Within BEEF-vdW, Fe₂Al₃Ga (space group Fd3̄m) is found to have a density of states N(E) averaged over approximately EF ± 0.4 eV of 0.726 states/eV per atom.